Simulation summary

With r2SCAN, we obtain for intermetallic La12Fe3In2 (space group I4/mmm, no. 139) an avg. Bader vol. (La) of 31.1 Å^3, an avg. Bader vol. (Fe) of 27.3 Å^3 and an avg. Bader vol. (In) of 45.2 Å^3.

With r2SCAN+U, we obtain for LaFeO3 (space group P4mm) an avg. Bader vol. (La) of 18.1 Å^3, an avg. Bader vol. (Fe) of 6.8 Å^3 and an avg. Bader vol. (O) of 11.9 Å^3.

Calculations on the calcium platinum copper silicide CaPtCuSi2 (space group I-4m2, no. 119) with r2SCAN yield an avg. Bader vol. (Ca) of 12.8 Å^3, an avg. Bader vol. (Pt) of 24.2 Å^3, an avg. Bader vol. (Cu) of 14.2 Å^3 and an avg. Bader vol. (Si) of 16.3 Å^3.

Calculations on the calcium titanium niobium nitride Ca2TiNbN4 (space group P2/m, no. 10) with r2SCAN yield an avg. Bader vol. (Ca) of 11.1 Å^3, an avg. Bader vol. (Ti) of 8.0 Å^3, an avg. Bader vol. (Nb) of 10.4 Å^3 and an avg. Bader vol. (N) of 13.5 Å^3.

With r2SCAN, we obtain for intermetallic La5PtCu2 (space group I4/mcm, no. 140) an avg. Bader vol. (La) of 27.2 Å^3, an avg. Bader vol. (Pt) of 35.6 Å^3 and an avg. Bader vol. (Cu) of 24.4 Å^3.

With r2SCAN, we obtain for YHfPt (space group P4/nmm) an avg. Bader vol. (Y) of 18.4 Å^3, an avg. Bader vol. (Hf) of 15.4 Å^3 and an avg. Bader vol. (Pt) of 37.6 Å^3.

With r2SCAN, we obtain for intermetallic Y2IrSn2 (space group C2/m, no. 12) an avg. Bader vol. (Y) of 16.8 Å^3, an avg. Bader vol. (Ir) of 28.8 Å^3 and an avg. Bader vol. (Sn) of 29.1 Å^3.

With r2SCAN, we obtain for AgScHfS4 (space group Imma) an avg. Bader vol. (Ag) of 21.9 Å^3, an avg. Bader vol. (Sc) of 10.2 Å^3, an avg. Bader vol. (Hf) of 12.3 Å^3 and an avg. Bader vol. (S) of 27.2 Å^3.

With r2SCAN+rVV10, we obtain for the tin antimonide Sn3Sb4 (space group P-43m, no. 215) an avg. Bader vol. (Sn) of 31.0 Å^3 and an avg. Bader vol. (Sb) of 36.7 Å^3.

Calculations on HfTi2Al2 (space group P4/mbm) with r2SCAN yield an avg. Bader vol. (Hf) of 20.5 Å^3, an avg. Bader vol. (Ti) of 13.2 Å^3 and an avg. Bader vol. (Al) of 20.9 Å^3.

Calculations on the strontium tin fluoride SrSnF4 (space group P4/mmm, no. 123) with r2SCAN yield an avg. Bader vol. (Sr) of 16.4 Å^3, an avg. Bader vol. (Sn) of 19.2 Å^3 and an avg. Bader vol. (F) of 15.3 Å^3.

With r2SCAN, we obtain for GdBO3 (space group C2/c, no. 15) an avg. Bader vol. (Gd) of 14.1 Å^3, an avg. Bader vol. (B) of 1.2 Å^3 and an avg. Bader vol. (O) of 13.8 Å^3.

With r2SCAN, we obtain for intermetallic Ca2Ni2Ir (space group C2/c, no. 15) an avg. Bader vol. (Ca) of 13.8 Å^3, an avg. Bader vol. (Ni) of 19.0 Å^3 and an avg. Bader vol. (Ir) of 28.8 Å^3.

With r2SCAN, we obtain for Zr2Ir3In2 (space group R-3m) an avg. Bader vol. (Zr) of 13.0 Å^3, an avg. Bader vol. (Ir) of 23.1 Å^3 and an avg. Bader vol. (In) of 19.2 Å^3.

Calculations on the potassium sodium nickel fluoride K2NaNiF6 (space group I4/mmm, no. 139) with r2SCAN+U yield an avg. Bader vol. (K) of 18.3 Å^3, an avg. Bader vol. (Na) of 7.3 Å^3, an avg. Bader vol. (Ni) of 6.9 Å^3 and an avg. Bader vol. (F) of 14.1 Å^3.

Calculations on intermetallic Pd4PtCu3 (space group Immm, no. 71) with r2SCAN yield an avg. Bader vol. (Pd) of 15.0 Å^3, an avg. Bader vol. (Pt) of 17.1 Å^3 and an avg. Bader vol. (Cu) of 10.9 Å^3.

With r2SCAN, we obtain for intermetallic SrPdGa4 (space group Pmma, no. 51) an avg. Bader vol. (Sr) of 19.6 Å^3, an avg. Bader vol. (Pd) of 20.5 Å^3 and an avg. Bader vol. (Ga) of 20.2 Å^3.

With r2SCAN+rVV10, we obtain for La6P5Se (space group C2/m, no. 12) an avg. Bader vol. (La) of 22.5 Å^3, an avg. Bader vol. (P) of 32.9 Å^3 and an avg. Bader vol. (Se) of 33.1 Å^3.

With r2SCAN, we obtain for intermetallic Mg4RhSn2 (space group Cmmm, no. 65) an avg. Bader vol. (Mg) of 7.7 Å^3, an avg. Bader vol. (Rh) of 35.3 Å^3 and an avg. Bader vol. (Sn) of 40.6 Å^3.

Calculations on intermetallic FeCu2Al3 (space group Cmmm, no. 65) with r2SCAN yield an avg. Bader vol. (Fe) of 19.5 Å^3, an avg. Bader vol. (Cu) of 17.3 Å^3 and an avg. Bader vol. (Al) of 7.2 Å^3.

Calculations on TlYbSe2 (space group R-3m) with r2SCAN+rVV10 yield an avg. Bader vol. (Tl) of 29.3 Å^3, an avg. Bader vol. (Yb) of 15.5 Å^3 and an avg. Bader vol. (Se) of 32.8 Å^3.

Calculations on intermetallic Hf4ZrCu (space group P4/mmm, no. 123) with r2SCAN yield an avg. Bader vol. (Hf) of 20.4 Å^3, an avg. Bader vol. (Zr) of 22.4 Å^3 and an avg. Bader vol. (Cu) of 18.9 Å^3.

Calculations on Ba2Ag4Sn5 (space group Immm) with r2SCAN yield an avg. Bader vol. (Ba) of 27.8 Å^3, an avg. Bader vol. (Ag) of 23.3 Å^3 and an avg. Bader vol. (Sn) of 29.8 Å^3.

Calculations on K3ZnB5O10 (space group P21/c) with r2SCAN yield an avg. Bader vol. (K) of 19.9 Å^3, an avg. Bader vol. (Zn) of 11.3 Å^3, an avg. Bader vol. (B) of 1.7 Å^3 and an avg. Bader vol. (O) of 17.1 Å^3.

With r2SCAN, we obtain for Zr3Ga5 (space group Cmcm) an avg. Bader vol. (Zr) of 15.6 Å^3 and an avg. Bader vol. (Ga) of 19.0 Å^3.

With r2SCAN+rVV10, we obtain for the lead europium iodide PbEu3I8 (space group P3m1, no. 156) an avg. Bader vol. (Pb) of 27.1 Å^3, an avg. Bader vol. (Eu) of 22.1 Å^3 and an avg. Bader vol. (I) of 52.5 Å^3.

Calculations on LaIn2Ga (space group P4/mmm) with r2SCAN yield an avg. Bader vol. (La) of 23.2 Å^3, an avg. Bader vol. (In) of 26.8 Å^3 and an avg. Bader vol. (Ga) of 24.8 Å^3.

With r2SCAN, we obtain for intermetallic HfZr2 (space group Pnma, no. 62) an avg. Bader vol. (Hf) of 26.3 Å^3 and an avg. Bader vol. (Zr) of 21.5 Å^3.

With r2SCAN+U+rVV10, we obtain for the rubidium potassium copper chloride Rb2KCu2Cl7 (space group I4/mmm, no. 139) an avg. Bader vol. (Rb) of 27.1 Å^3, an avg. Bader vol. (K) of 20.2 Å^3, an avg. Bader vol. (Cu) of 10.3 Å^3 and an avg. Bader vol. (Cl) of 28.3 Å^3.

With r2SCAN+rVV10, we obtain for C16H12FIO2S (space group P-1, no. 2) an avg. Bader vol. (C) of 10.5 Å^3, an avg. Bader vol. (H) of 6.5 Å^3, an avg. Bader vol. (O) of 15.7 Å^3, an avg. Bader vol. (S) of 16.0 Å^3, an avg. Bader vol. (I) of 48.4 Å^3 and an avg. Bader vol. (F) of 15.7 Å^3.

With r2SCAN, we obtain for Ti2VAl2 (space group Amm2) an avg. Bader vol. (Ti) of 12.9 Å^3, an avg. Bader vol. (V) of 15.4 Å^3 and an avg. Bader vol. (Al) of 18.4 Å^3.

Calculations on SrAg8In4 (space group I4/mmm) with r2SCAN yield an avg. Bader vol. (Sr) of 19.8 Å^3, an avg. Bader vol. (Ag) of 21.3 Å^3 and an avg. Bader vol. (In) of 20.4 Å^3.